DFT results

1. AlN(0001), with three F for every four top Al atoms, surface Al atom (bonded to 3 N and F; 1.9 Å below the adsorbate-free surface's top heavy atom; one of 2 alike) beside reacted SiCl4 (split into Cl3Si (on F) and Cl (on Al)), coverage 1.00 per nm²: r2SCAN on r2SCAN+rVV10 geometries (remark: the slab has an unscreened polarization field; other products may be lower) Al Bader charge (ground state) 2.42 e, QTAIM charge of Al in the presence of the core hole, including the hole's charge 2.73 e, difference between the highest and lowest initial-state Al 2p3/2 shifts of like atoms 0.08 eV
2. bare α-Al2O3(0001), surface Al atom (bonded to 3 O, and to N of the adsorbate; 0.1 Å above the adsorbate-free surface's top heavy atom) beside intact adsorbed NF3, coverage 0.73 per nm²: r2SCAN on r2SCAN+rVV10 geometries (remark: at best metastable, as a reacted form is lower) Al Bader charge (ground state) 2.46 e, QTAIM charge of Al in the presence of the core hole, including the hole's charge 2.92 e
3. gaseous chlorodimethylaluminium dimer ([AlMe2Cl]2), Al atom (bonded to 2 C and 2 Cl; one of 2 alike), gas phase, single molecule: r2SCAN on r2SCAN+rVV10 geometries Al Bader charge (ground state) 2.29 e, QTAIM charge of Al in the presence of the core hole, including the hole's charge 2.33 e
4. single interstitial Al atom in a-MoN, inserted into the largest voids, then relaxed, average over sites: r2SCAN (remark: a learned potential made the glass) net Bader charge on Al in the relaxed resting position 2.40 e, atoms-in-molecules (AIM) volume of Al at its stable site 4.2 Å^3, magnetic moment of Al at rest 0.0 μB, nearest-neighbor distance of Al in the relaxed structure 1.84 angstrom
5. AlAs, arsenic–aluminum divacancy (V_As–V_Al), charge -2, atom: Al with 3 As at 2.48 to 2.50 Å, 2.2 Å from the defect: r2SCAN (remark: the vacancy's electrons may be shared out unevenly) net Bader charge on Al in the ground state 1.47 e, Bader charge difference Δq of Al (defective minus pristine crystal) -0.52 e
6. pristine RuAl (110) facet, surface Al atom (bonded to 6 Ru and 2 Al, and to O of the adsorbate; 0.1 Å above the adsorbate-free surface's top heavy atom) beside intact adsorbed hexafluoroacetylacetone (enol), adsorption density 1.00 nm⁻²: r2SCAN on r2SCAN+rVV10 geometries Al Bader charge (ground state) 1.97 e, QTAIM charge of Al in the presence of the core hole, including the hole's charge 0.81 e
7. adsorbate-free Ru(0001), Al atom (bonded to 2 C and Cl, and to 3 Ru of the surface) of intact adsorbed AlMe2Cl, adsorption density 0.99 nm⁻²: r2SCAN on r2SCAN+rVV10 geometries (remark: at best metastable, as a reacted form is lower) Al Bader charge (ground state) 2.23 e, QTAIM charge of Al in the presence of the core hole, including the hole's charge 1.76 e, adsorbate's uptake of Bader electrons in response to core ionisation (overstates the charge transfer) 1.16
8. pristine NiAl (110) facet, surface Al atom (bonded to 6 Ni and 2 Al, and to 2 F and N of the adsorbate; 0.4 Å above the adsorbate-free surface's top heavy atom) beside reacted NF3 (split into N (on Al and Ni) and 3 × F (on Al)), adsorption density 1.08 nm⁻²: r2SCAN on r2SCAN+rVV10 geometries (remark: other products may be lower) Al Bader charge (ground state) 2.16 e, QTAIM charge of Al in the presence of the core hole, including the hole's charge 1.72 e